First-principles data

Crystal & Symmetry & System & Functional & Remark & A$_{iso}$(¹⁷⁷Hf) [MHz] & ¹⁷⁷Hf anisotropic hyperfine parameter b (A∥ = a + 2b) [MHz] \\
\hline
monoclinic hafnium oxide & P2$_1$/c, no. 14 & Lu-Sn pair (Lu$_{Hf}$–Sn$_{Hf}$), charge 0, spin 1/2, about C1 symmetry, nucleus: Hf with 7 O at 2.00 to 2.32 Å, 2.15 Å from the atom with the most spin & DD-PBE0 on HSE06 geometries & the isotropic part lacks core polarization & -23.9 & 1.12 \\